DFT results

We ran DFT-r2SCAN on an In atom (bonded to 5 O and 1 H; to 5 O without the defect; 2.34 Å from the defect) at interstitial H (charge -1; as H on metal; nearest metals Ga at 1.6 Å, In at 2.3 Å, Ga at 3.0 Å, In at 3.1 Å and Ga at 3.2 Å) in non-crystalline In-Ga oxide of metal composition In:Ga = 1:5 (remark: not checked against measurements; a learned potential made the glass; usually not the lowest form at this charge; without the cell's charged background, about 0.2 eV higher per unit of positive charge; with the core hole its sign may differ) and found that its initial-state In 1s binding-energy shift (relative to its element's mean in the defect-free film) is 0.47 eV and its initial-state In 1s binding-energy shift (relative to the same atom without the defect) is 0.05 eV.
When an In atom (bonded to 6 O; 3.78 Å from the defect) at an O vacancy with one H 2.9 Å away (charge -1; as H on metal; the missing O was bonded to 1 In and 2 Ga; the metals nearest to the vacant site are Ga at 1.4 Å, Ga at 1.6 Å, In at 2.2 Å, Ga at 2.8 Å and Ga at 3.5 Å) in amorphous In-Ga-Zn oxide (In:Ga:Zn = 2:3:1) is calculated with DFT-r2SCAN (remark: not checked against measurements; a learned potential made the glass; metals trap two of the electrons, and in HSE06 such forms are almost never as stable as charge +1; without the cell's charged background, about 0.2 eV higher per unit of positive charge; with the core hole its sign may differ), the initial-state In 1s binding-energy shift (relative to its element's mean in the defect-free film) is -0.47 eV and the initial-state In 1s binding-energy shift (relative to the same atom without the defect) is -0.13 eV.
When an In atom (bonded to 6 O; 3.11 Å from the defect) at interstitial H (charge -1; as a hydroxyl; nearest metals In at 2.3 Å, In at 2.6 Å, In at 2.7 Å, In at 2.9 Å and In at 3.0 Å) in a-In₂O₃ is calculated with DFT-r2SCAN (remark: not checked against measurements; a learned potential made the glass; metals trap two of the electrons, and in HSE06 such forms are almost never as stable as charge +1; includes a lasting rearrangement of the glass; without the cell's charged background, about 0.2 eV higher per unit of positive charge; with the core hole its sign may differ), the initial-state In 1s binding-energy shift (relative to its element's mean in the defect-free film) is 0.26 eV and the initial-state In 1s binding-energy shift (relative to the same atom without the defect) is 0.18 eV.
When an In atom (with a share of the trapped electrons; neighbours O at 2.28, 2.30, 2.30 and 2.45 Å; nearest metal Zn at 3.21 Å; 1.8 Å from the defect) at an O vacancy with one H 2.1 Å away (charge -1; as H on metal; the missing O was bonded to 3 In; the metals nearest to the vacant site are In at 1.8 Å, In at 2.1 Å, In at 2.5 Å, In at 3.7 Å and In at 3.7 Å) in amorphous In-Ga-Zn-O (In:Ga:Zn = 3:1:2) is calculated with DFT-r2SCAN (remark: not checked against measurements; a learned potential made the glass; the structure isn't a minimum in HSE06; it may ionize in a larger cell; metals trap two of the electrons, and in HSE06 such forms are almost never as stable as charge +1; without the cell's charged background, about 0.2 eV higher per unit of positive charge; with the core hole its sign may differ), the initial-state In 1s binding-energy shift (relative to its element's mean in the defect-free film) is 0.09 eV and the initial-state In 1s binding-energy shift (relative to the same atom without the defect) is 0.36 eV.
We ran DFT-r2SCAN on an In atom (bonded to 6 O; 3.77 Å from the defect) at an O vacancy with one H 4.0 Å away (charge -1; as H on metal; the missing O was bonded to 1 In, 1 Ga and 1 Zn; the metals nearest to the vacant site are Ga at 1.4 Å, In at 1.7 Å, Zn at 2.2 Å, Zn at 3.3 Å and In at 3.5 Å) in a-InGaZnO₄ (remark: not checked against measurements; a learned potential made the glass; metals trap two of the electrons, and in HSE06 such forms are almost never as stable as charge +1; without the cell's charged background, about 0.2 eV higher per unit of positive charge; with the core hole its sign may differ) and found that its initial-state In 1s binding-energy shift (relative to its element's mean in the defect-free film) is 0.12 eV and its initial-state In 1s binding-energy shift (relative to the same atom without the defect) is 0.21 eV.
We ran DFT-r2SCAN on an In atom (bonded to 5 O; to 6 O without the defect; 2.24 Å from the defect) at an O vacancy with one H 2.7 Å away (charge -1; as H on metal; the missing O was bonded to 3 In; the metals nearest to the vacant site are Ga at 1.6 Å, In at 2.1 Å, In at 2.1 Å, In at 2.2 Å and In at 3.9 Å) in amorphous In-Ga-Zn-O (In:Ga:Zn = 10:1:1) (remark: not checked against measurements; a learned potential made the glass; it may ionize in a larger cell; metals trap two of the electrons, and in HSE06 such forms are almost never as stable as charge +1; without the cell's charged background, about 0.2 eV higher per unit of positive charge; with the core hole its sign may differ) and found that its initial-state In 1s binding-energy shift (relative to its element's mean in the defect-free film) is 0.12 eV and its initial-state In 1s binding-energy shift (relative to the same atom without the defect) is 0.36 eV.
We ran DFT-r2SCAN on an In atom (bonded to 6 O; to 5 O without the defect; 2.75 Å from the defect) at interstitial H (charge -1; as a hydroxyl; nearest metals Ga at 2.6 Å, Ga at 2.7 Å, In at 2.7 Å, In at 2.8 Å and In at 3.2 Å) in amorphous In-Ga-Zn oxide (In:Ga:Zn = 3:1:1) (remark: not checked against measurements; a learned potential made the glass; metals trap two of the electrons, and in HSE06 such forms are almost never as stable as charge +1; without the cell's charged background, about 0.2 eV higher per unit of positive charge; with the core hole its sign may differ) and found that its initial-state In 1s binding-energy shift (relative to its element's mean in the defect-free film) is 0.00 eV and its initial-state In 1s binding-energy shift (relative to the same atom without the defect) is -0.14 eV.
When an In atom (bonded to 5 O; to 6 O without the defect; 2.47 Å from the defect) at an O vacancy (charge 0; the missing O was bonded to 2 In and 2 Zn; nearest metals In at 1.5 Å, Zn at 2.0 Å, In at 2.5 Å, Zn at 2.5 Å and Zn at 3.3 Å) in non-crystalline In-Zn oxide of metal composition In:Zn = 1:5 is calculated with DFT-r2SCAN (remark: not checked against measurements; a learned potential made the glass; includes a lasting rearrangement of the glass; with the core hole its sign may differ), the initial-state In 1s binding-energy shift (relative to its element's mean in the defect-free film) is 0.18 eV and the initial-state In 1s binding-energy shift (relative to the same atom without the defect) is 0.34 eV.
When an In atom (neighbours O at 2.08, 2.09, 2.10, 2.14 and 2.28 Å; nearest metal Zn at 3.05 Å) in non-crystalline In-Zn oxide of metal composition In:Zn = 1:2 (quenched sample no. 6, free of defects) is calculated with DFT-r2SCAN (remark: not checked against measurements; a learned potential made the glass), the initial-state In 1s binding-energy shift (relative to its element's mean in the defect-free film) is 0.09 eV.
We ran DFT-r2SCAN on an In atom (bonded to 5 O; to 4 O without the defect; 3.82 Å from the defect) at interstitial H (charge -1; as H on metal; nearest metals Ga at 1.7 Å, Ga at 1.9 Å, Ga at 2.8 Å, Ga at 2.9 Å and In at 3.3 Å) in amorphous In-Ga-Zn-O (In:Ga:Zn = 3:2:1) (remark: not checked against measurements; a learned potential made the glass; usually not the lowest form at this charge; without the cell's charged background, about 0.2 eV higher per unit of positive charge; with the core hole its sign may differ) and found that its initial-state In 1s binding-energy shift (relative to its element's mean in the defect-free film) is 0.11 eV and its initial-state In 1s binding-energy shift (relative to the same atom without the defect) is -0.13 eV.
When an In atom (bonded to 6 O; 2.79 Å from the defect) at interstitial H (charge -1; as a hydroxyl; nearest metals Zn at 2.5 Å, Zn at 2.7 Å, In at 2.8 Å, In at 2.8 Å and In at 3.0 Å) in amorphous In-Zn oxide (In:Zn = 1:1) is calculated with DFT-r2SCAN (remark: not checked against measurements; a learned potential made the glass; it may ionize in a larger cell; metals trap two of the electrons, and in HSE06 such forms are almost never as stable as charge +1; without the cell's charged background, about 0.2 eV higher per unit of positive charge; with the core hole its sign may differ), the initial-state In 1s binding-energy shift (relative to its element's mean in the defect-free film) is -0.30 eV and the initial-state In 1s binding-energy shift (relative to the same atom without the defect) is 0.10 eV.
We ran DFT-r2SCAN on an In atom (bonded to 5 O; 3.67 Å from the defect) at interstitial H (charge +1; as a hydroxyl; nearest metals Ga at 2.5 Å, In at 2.7 Å, Zn at 2.7 Å, Zn at 2.7 Å and Zn at 2.9 Å) in amorphous In-Ga-Zn-O (In:Ga:Zn = 1:1:2) (remark: not checked against measurements; a learned potential made the glass; without the cell's charged background, about 0.2 eV higher per unit of positive charge; with the core hole its sign may differ) and found that its initial-state In 1s binding-energy shift (relative to its element's mean in the defect-free film) is 0.12 eV and its initial-state In 1s binding-energy shift (relative to the same atom without the defect) is 0.01 eV.
We ran DFT-r2SCAN on an In atom (bonded to 4 O; 3.71 Å from the defect) at an O vacancy (charge 0; the missing O was bonded to 4 In; nearest metals In at 1.7 Å, In at 2.4 Å, In at 2.5 Å, In at 2.8 Å and Zn at 3.7 Å) in non-crystalline In-Zn oxide of metal composition In:Zn = 2:1 (remark: not checked against measurements; a learned potential made the glass; includes a lasting rearrangement of the glass; with the core hole its sign may differ) and found that its initial-state In 1s binding-energy shift (relative to its element's mean in the defect-free film) is 0.71 eV and its initial-state In 1s binding-energy shift (relative to the same atom without the defect) is 0.33 eV.
We ran DFT-r2SCAN on an In atom (bonded to 6 O; to 5 O without the defect; 3.04 Å from the defect) at an O vacancy (charge +2; the missing O was bonded to 2 Ga and 1 Zn; nearest metals Zn at 2.0 Å, Ga at 2.3 Å, Ga at 2.6 Å, In at 3.0 Å and Ga at 3.7 Å) in amorphous In-Ga-Zn-O (In:Ga:Zn = 1:4:1) (remark: not checked against measurements; a learned potential made the glass; includes a lasting rearrangement of the glass; without the cell's charged background, about 0.2 eV higher per unit of positive charge; with the core hole its sign may differ) and found that its initial-state In 1s binding-energy shift (relative to its element's mean in the defect-free film) is 0.12 eV and its initial-state In 1s binding-energy shift (relative to the same atom without the defect) is -0.09 eV.
We ran DFT-r2SCAN on an In atom (bonded to 5 O; 3.89 Å from the defect) at an O vacancy with one H 3.8 Å away (charge -1; as H on metal; the missing O was bonded to 1 Ga and 2 Zn; the metals nearest to the vacant site are In at 1.6 Å, In at 1.8 Å, Zn at 1.9 Å, Zn at 3.5 Å and In at 3.6 Å) in amorphous In-Ga-Zn-O (In:Ga:Zn = 5:1:3) (remark: not checked against measurements; a learned potential made the glass; it may ionize in a larger cell; metals trap two of the electrons, and in HSE06 such forms are almost never as stable as charge +1; without the cell's charged background, about 0.2 eV higher per unit of positive charge; with the core hole its sign may differ) and found that its initial-state In 1s binding-energy shift (relative to its element's mean in the defect-free film) is 0.14 eV and its initial-state In 1s binding-energy shift (relative to the same atom without the defect) is -0.08 eV.
We ran DFT-r2SCAN on an In atom (bonded to 5 O; to 6 O without the defect; 1.80 Å from the defect) at an O vacancy (charge +2; the missing O was bonded to 4 In; nearest metals In at 1.8 Å, In at 2.3 Å, In at 2.5 Å, In at 2.8 Å and Ga at 3.5 Å) in non-crystalline In-Ga oxide of metal composition In:Ga = 2:1 (remark: not checked against measurements; a learned potential made the glass; includes a lasting rearrangement of the glass; without the cell's charged background, about 0.2 eV higher per unit of positive charge; with the core hole its sign may differ) and found that its initial-state In 1s binding-energy shift (relative to its element's mean in the defect-free film) is 0.77 eV and its initial-state In 1s binding-energy shift (relative to the same atom without the defect) is 0.27 eV.